First-principles data

formula; system; functional; remark; result
non-crystalline HfO2 with 6.7 surface OH groups per square nanometer; "reaction O-H* + HfCl4 → O-HfCl3* + HCl at a full inhibitor layer of pinacolborane (bound by HBpin + H* → BC6H12O2* + H2; 3.3 per nm²), less one molecule per cell,, 10 Pa gas pressure, 1.19 nm² cell"; transition-state theory on r²SCAN+rVV10; "not checked against measurements; from a constrained structure, not a true saddle; one patch of a glass that a learned potential made; the rate leaves out the wait in a deeper state, so may be far too fast; the top may be a constrained point on the way into the layer; with estimated vibrations"; "base-10 logarithm of the per-site net rate in s⁻¹ at 150 °C, assuming no competing reactions 4.2; base-10 logarithm of the per-site net rate in s⁻¹ at 250 °C, assuming no competing reactions 4.0; base-10 logarithm of the per-site net rate in s⁻¹ at 350 °C, assuming no competing reactions 3.8"
clean Pt(111); "reaction C6H9* + H2 → hexyne + H* at a full inhibitor layer of 3-hexyne (bound by hexyne → C6H9* + ½ H2; 3.0 per nm²), 10 Pa gas pressure, 1.67 nm² cell"; transition-state theory on r²SCAN+rVV10; "this method missed its lab check on layers' densities and losses; the loss may only thin the layer"; "base-10 logarithm of the per-site net rate in s⁻¹ at 150 °C, assuming no competing reactions -9.3; base-10 logarithm of the per-site net rate in s⁻¹ at 250 °C, assuming no competing reactions -5.4; base-10 logarithm of the per-site net rate in s⁻¹ at 350 °C, assuming no competing reactions -2.9; base-10 logarithm of the per-site net rate in s⁻¹ at 450 °C, assuming no competing reactions -1.2"
clean Ru(0001); "reaction Hf(MeCp)2Me2 → HfC7H10* + C6H7* + CH3* (in which further bonds part too; Hf(MeCp)2Me2 = dimethylbis(methylcyclopentadienyl)hafnium), 10 Pa gas pressure, 1.57 nm² cell"; transition-state theory on rev-vdW-DF2//r²SCAN+rVV10; "this method missed its lab check on sticking probabilities; a higher saddle may lie on the way; a lower path may exist; other bonds change too; the adsorbed molecule has a nearly broken bond; the saddle may be that of another motion"; "base-10 logarithm of the per-site net rate in s⁻¹ at 150 °C, assuming no competing reactions 4.1; base-10 logarithm of the per-site net rate in s⁻¹ at 250 °C, assuming no competing reactions 4.1; base-10 logarithm of the per-site net rate in s⁻¹ at 350 °C, assuming no competing reactions 4.0; base-10 logarithm of the per-site net rate in s⁻¹ at 450 °C, assuming no competing reactions 4.0"
non-crystalline SiO2 with 4.1 surface OH groups per square nanometer; reaction O-H* + Mn(iPr-amd)2 → O-Mn(iPr-amd)* + HiPr-amd (Mn(iPr-amd)2 = bis(N,N'-diisopropylacetamidinato)manganese), 10 Pa gas pressure, 1.45 nm² cell; transition-state theory on r²SCAN+rVV10; "this method missed its lab check on sticking probabilities; an upper limit; no saddle was found; one patch of a glass that a learned potential made; the slab has a lower form"; "base-10 logarithm of the per-site net rate in s⁻¹ at 150 °C, assuming no competing reactions 4.1; base-10 logarithm of the per-site net rate in s⁻¹ at 250 °C, assuming no competing reactions 4.1; base-10 logarithm of the per-site net rate in s⁻¹ at 350 °C, assuming no competing reactions 4.1; base-10 logarithm of the per-site net rate in s⁻¹ at 450 °C, assuming no competing reactions 4.0"
bare W(110); "reaction MoCp2H2 → MoH(C5H5)2* + H* (MoCp2H2 = bis(cyclopentadienyl)dihydridomolybdenum) at a full inhibitor layer of aniline (bound by aniline → C6H6N* + ½ H2; 2.7 per nm²), less one molecule per cell,, 1.48 nm² cell, gas at 10 Pa"; transition-state theory on optB88-vdW//r²SCAN+rVV10; "not checked against measurements; assumes that the H is carried off; from a constrained structure, not a true saddle; other bonds change too; with estimated vibrations"; "base-10 logarithm of the per-site net rate in s⁻¹ at 150 °C, assuming no competing reactions 4.2; base-10 logarithm of the per-site net rate in s⁻¹ at 250 °C, assuming no competing reactions 4.2; base-10 logarithm of the per-site net rate in s⁻¹ at 350 °C, assuming no competing reactions 4.1"
amorphous Si3N4 with 4.3 NH2 and 4.3 NH per nm²; "reaction [C5H7O2]* + Ru(PhEt)(Et-chd) → [C5H7O2]Ru(PhEt)* + Et-chd (Ru(PhEt)(Et-chd) = (1-ethyl-1,4-cyclohexadiene)(ethylbenzene)ruthenium) at a full inhibitor layer of acetylacetone (enol) (bound by Hacac + NH2* → C5H7O2* + NH3; 3.4 per nm²), 1.16 nm² cell, gas at 10 Pa"; transition-state theory on optB88-vdW//r²SCAN+rVV10; "not checked against measurements; crowded by its periodic images; from a constrained structure, not a true saddle; its edge-sharing tetrahedra may be unusually reactive; one patch of a glass that a learned potential made; the products lie above the transition state; the slab has a lower form; with estimated vibrations"; "base-10 logarithm of the per-site net rate in s⁻¹ at 150 °C, assuming no competing reactions -19.4; base-10 logarithm of the per-site net rate in s⁻¹ at 250 °C, assuming no competing reactions -14.9; base-10 logarithm of the per-site net rate in s⁻¹ at 350 °C, assuming no competing reactions -11.8"
clean TiN(100) surface; "reaction [C6H6N]* + NiCp2 → C5H5* + [C6H6N]Ni(C5H5) (NiCp2 = bis(cyclopentadienyl)nickel) at a full inhibitor layer of aniline (bound by aniline → C6H6N* + ½ H2; 4.5 per nm²), 10 Pa gas pressure, 1.78 nm² cell"; transition-state theory on rev-vdW-DF2//r²SCAN+rVV10; "not checked against measurements; a structure isn't fully relaxed; from a constrained structure, not a true saddle; its electronic state is in doubt; the final products' energy is unknown; with estimated vibrations"; "base-10 logarithm of the per-site net rate in s⁻¹ at 150 °C, assuming no competing reactions -50.6; base-10 logarithm of the per-site net rate in s⁻¹ at 250 °C, assuming no competing reactions -40.9; base-10 logarithm of the per-site net rate in s⁻¹ at 350 °C, assuming no competing reactions -34.3"
non-crystalline Al2O3 with 7.2 surface OH groups per square nanometer; "reaction O-H* + MoO2(acac)2 → O-MoO2(acac)* + Hacac (MoO2(acac)2 = bis(acetylacetonato)dioxomolybdenum) at a full inhibitor layer of (dimethylamino)trimethylsilane (bound by SiMe3(NMe2) + H* → SiC3H9* + C2H7N; 2.7 per nm²), 10 Pa gas pressure, 1.11 nm² cell"; transition-state theory on ωB97M-V//r²SCAN+rVV10; "not checked against measurements; from a constrained structure, not a true saddle; one patch of a glass that a learned potential made; the slab has a lower form; the true top may be higher; with estimated vibrations"; "base-10 logarithm of the per-site net rate in s⁻¹ at 150 °C, assuming no competing reactions -9.0; base-10 logarithm of the per-site net rate in s⁻¹ at 250 °C, assuming no competing reactions -8.1; base-10 logarithm of the per-site net rate in s⁻¹ at 350 °C, assuming no competing reactions -7.5"
clean Cu(111); "reaction Hf(NMe2)4 → C8H23HfN4* + H* (by C-H scission; Hf(NMe2)4 = tetrakis(dimethylamido)hafnium) at a full inhibitor layer of 1,3-diisopropylimidazol-2-ylidene (bound by IiPr → IiPr*; 1.3 per nm²), 10 Pa gas pressure, 1.48 nm² cell"; transition-state theory on rev-vdW-DF2//r²SCAN+rVV10; "not checked against measurements; assumes that the H is carried off; with estimated vibrations"; "base-10 logarithm of the per-site net rate in s⁻¹ at 150 °C, assuming no competing reactions -15.0; base-10 logarithm of the per-site net rate in s⁻¹ at 250 °C, assuming no competing reactions -13.2; base-10 logarithm of the per-site net rate in s⁻¹ at 350 °C, assuming no competing reactions -11.9"
amorphous MoO3 with 4.1 OH per nm² (a model of molybdenum's native oxide); "reaction [C2H3O2]* + Ru(tmm)(CO)3 → [C2H3O2]Ru(tmm)(CO)2* + CO (Ru(tmm)(CO)3 = tricarbonyl(trimethylenemethane)ruthenium) at a full inhibitor layer of acetic acid (bound by AcOH + OH* → C2H3O2* + H2O; 4.1 per nm²), 1.46 nm² cell, gas at 10 Pa"; transition-state theory on r²SCAN+rVV10; "not checked against measurements; a structure isn't fully relaxed; from a constrained structure, not a true saddle; one patch of a glass that a learned potential made; the reference layer relaxed to a lower form; with estimated vibrations"; "base-10 logarithm of the per-site net rate in s⁻¹ at 150 °C, assuming no competing reactions -14.9; base-10 logarithm of the per-site net rate in s⁻¹ at 250 °C, assuming no competing reactions -12.0; base-10 logarithm of the per-site net rate in s⁻¹ at 350 °C, assuming no competing reactions -10.0"
Si0.5Ge0.5(100) surface with each dimer's Si bearing OH and its Ge bearing H, on alternate sides of the dimer row; reaction HfCl4 → HfCl3* + Cl* (opening one of the surface's Si-Si bonds), 10 Pa gas pressure, 1.22 nm² cell; transition-state theory on r²SCAN+rVV10; "this method missed its lab check on sticking probabilities; a lower path may exist; one random arrangement of the alloy; the product can fall back, so it assumes a further step that takes 1 s; with estimated vibrations"; "base-10 logarithm of the per-site net rate in s⁻¹ at 150 °C, assuming no competing reactions -30.0; base-10 logarithm of the per-site net rate in s⁻¹ at 250 °C, assuming no competing reactions -26.5; base-10 logarithm of the per-site net rate in s⁻¹ at 350 °C, assuming no competing reactions -24.4; base-10 logarithm of the per-site net rate in s⁻¹ at 450 °C, assuming no competing reactions -22.9"
clean TiC(100) surface; "reaction Ru(tmm)(CO)3 → Ru(tmm)(CO)2* + CO* (Ru(tmm)(CO)3 = tricarbonyl(trimethylenemethane)ruthenium) at a full inhibitor layer of butanethiol (bound by BuSH → C4H9S* + H*; 2.5 per nm²), 10 Pa gas pressure, 1.21 nm² cell"; transition-state theory on rev-vdW-DF2//r²SCAN+rVV10; "not checked against measurements; an unconfirmed saddle; the product can fall back, so it assumes a further step that takes 1 s; with estimated vibrations"; "base-10 logarithm of the per-site net rate in s⁻¹ at 150 °C, assuming no competing reactions -12.1; base-10 logarithm of the per-site net rate in s⁻¹ at 250 °C, assuming no competing reactions -12.7; base-10 logarithm of the per-site net rate in s⁻¹ at 350 °C, assuming no competing reactions -13.1"
clean Ir(111); reaction HfCp(NMe2)3 → Hf(C5H5)(NMe2)2* + NMe2* (HfCp(NMe2)3 = (cyclopentadienyl)tris(dimethylamido)hafnium), 10 Pa gas pressure, 1.02 nm² cell; transition-state theory on rev-vdW-DF2//r²SCAN+rVV10; "this method missed its lab check on sticking probabilities; a higher saddle may lie on the way; crowded by its periodic images; no saddle was found; the adsorbed molecule has a nearly broken bond; the path is probably at a poor site; the product can fall back, so it assumes a further step that takes 1 s"; "base-10 logarithm of the per-site net rate in s⁻¹ at 150 °C, assuming no competing reactions -6.2; base-10 logarithm of the per-site net rate in s⁻¹ at 250 °C, assuming no competing reactions -5.3; base-10 logarithm of the per-site net rate in s⁻¹ at 350 °C, assuming no competing reactions -4.7; base-10 logarithm of the per-site net rate in s⁻¹ at 450 °C, assuming no competing reactions -4.2"
wurtzite CoO(0001) with 5.7 bridging OH per nm² (a model of cobalt's native oxide), carrying the product of O-H* + Mo(NtBu)2(NMe2)2 → O-Mo(NtBu)2(NMe2)* + HNMe2; reaction Mo(NtBu)2(NMe2)* + H2 → MoH(NtBu)(NHtBu)(NMe2)*, 1.40 nm² cell, gas at 10 Pa; transition-state theory on HSE06-D3(BJ)//r²SCAN+rVV10; "not checked against measurements; the product can fall back, so it assumes a further step that takes 1 s; the reference surface relaxed to a lower form"; "base-10 logarithm of the per-site net rate in s⁻¹ at 150 °C, assuming no competing reactions -10.8; base-10 logarithm of the per-site net rate in s⁻¹ at 250 °C, assuming no competing reactions -10.2; base-10 logarithm of the per-site net rate in s⁻¹ at 350 °C, assuming no competing reactions -10.3; base-10 logarithm of the per-site net rate in s⁻¹ at 450 °C, assuming no competing reactions -10.4"
Si(110) slab with one H adsorbed on each Si atom of the top layer; reaction Si-H* + Si3H8 → Si-SiH3* + SiH3(SiH3), 10 Pa gas pressure, 1.25 nm² cell; transition-state theory on rev-vdW-DF2//r²SCAN+rVV10; this method missed its lab check on sticking probabilities; "base-10 logarithm of the per-site net rate in s⁻¹ at 150 °C, assuming no competing reactions -24.2; base-10 logarithm of the per-site net rate in s⁻¹ at 250 °C, assuming no competing reactions -19.7; base-10 logarithm of the per-site net rate in s⁻¹ at 350 °C, assuming no competing reactions -16.6; base-10 logarithm of the per-site net rate in s⁻¹ at 450 °C, assuming no competing reactions -14.3"
clean Mo(110); "reaction Mo(CO)6 → Mo(CO)6* (between the inhibitors) at a full inhibitor layer of (dimethylamino)trimethylsilane (bound by SiMe3(NMe2) → SiC5H14N* + ½ H2; 2.0 per nm²), 10 Pa gas pressure, 1.54 nm² cell"; transition-state theory on rev-vdW-DF2//r²SCAN+rVV10; "not checked against measurements; from a constrained structure, not a true saddle; its electronic state is in doubt; other bonds change too; the inhibitors move aside, over an unknown barrier; the top may be a constrained point on the way into the layer; with estimated vibrations"; "base-10 logarithm of the per-site net rate in s⁻¹ at 150 °C, assuming no competing reactions -9.1; base-10 logarithm of the per-site net rate in s⁻¹ at 250 °C, assuming no competing reactions -8.0; base-10 logarithm of the per-site net rate in s⁻¹ at 350 °C, assuming no competing reactions -7.2"